Computed values

With GGA-PBEsol, we obtain for Zn2Sn2Se3Te [Cm] a lowest q = 0 optical phonon frequency ν_opt (minus sign if imaginary) of 37.75 cm⁻¹.